Ca2GeSe4 (space group Pnma) by r2SCAN+rVV10 → ratio of bulk modulus to shear modulus 2.49, longitudinal sound velocity 3.91 km s⁻¹, transverse acoustic velocity 2.00 km s⁻¹, Debye sound velocity v_D 2.24 km s⁻¹, Debye temperature θ_D 218 K, κ_min 0.47 W/(m·K)
ErO3H3 (space group P63/m) by r2SCAN meta-GGA → ratio of bulk modulus to shear modulus 2.30, longitudinal sound velocity 4.74 km s⁻¹, transverse acoustic velocity 2.48 km s⁻¹, Debye sound velocity v_D 2.78 km s⁻¹, Debye temperature θ_D 409 K, κ_min 1.3 W/(m·K)
Ca2Ni7GaP3 (calcium nickel gallium phosphide) (space group I-4m2) by r2SCAN meta-GGA (remark: metallic, and in good metals electrons carry most of the heat) → ratio of bulk modulus to shear modulus 2.38, longitudinal sound velocity 6.02 km s⁻¹, transverse acoustic velocity 3.12 km s⁻¹, Debye sound velocity v_D 3.49 km s⁻¹, Debye temperature θ_D 434 K, κ_min 1.2 W/(m·K)
Sr3Ta2MoO9 (strontium tantalum molybdenum oxide) (space group P-3m1) by r2SCAN+U (remark: metallic, and in good metals electrons carry most of the heat) → ratio of bulk modulus to shear modulus 2.07, longitudinal sound velocity 6.43 km s⁻¹, transverse acoustic velocity 3.49 km s⁻¹, Debye sound velocity v_D 3.89 km s⁻¹, Debye temperature θ_D 490 K, κ_min 1.3 W/(m·K)
La3B2N3 (space group P2/m) by r2SCAN meta-GGA (remark: metallic, and in good metals electrons carry most of the heat) → ratio of bulk modulus to shear modulus 1.60, longitudinal sound velocity 5.65 km s⁻¹, transverse acoustic velocity 3.30 km s⁻¹, Debye sound velocity v_D 3.66 km s⁻¹, Debye temperature θ_D 434 K, κ_min 1.1 W/(m·K)
Ta-Fe-Rh compound Ta2FeRh9 (space group P4/mmm) by r2SCAN meta-GGA (remark: metallic, and in good metals electrons carry most of the heat) → ratio of bulk modulus to shear modulus 1.80, longitudinal sound velocity 5.96 km s⁻¹, transverse acoustic velocity 3.37 km s⁻¹, Debye sound velocity v_D 3.75 km s⁻¹, Debye temperature θ_D 461 K, κ_min 1.2 W/(m·K)
Ba2Ag6Ga3 (space group P-62m) by r2SCAN meta-GGA (remark: metallic, and in good metals electrons carry most of the heat) → ratio of bulk modulus to shear modulus 4.51, longitudinal sound velocity 3.02 km s⁻¹, transverse acoustic velocity 1.25 km s⁻¹, Debye sound velocity v_D 1.41 km s⁻¹, Debye temperature θ_D 146 K, κ_min 0.37 W/(m·K)
Al2CO (space group P-4m2) by r2SCAN meta-GGA → ratio of bulk modulus to shear modulus 1.59, longitudinal sound velocity 9.93 km s⁻¹, transverse acoustic velocity 5.81 km s⁻¹, Debye sound velocity v_D 6.44 km s⁻¹, Debye temperature θ_D 860 K, κ_min 2.4 W/(m·K)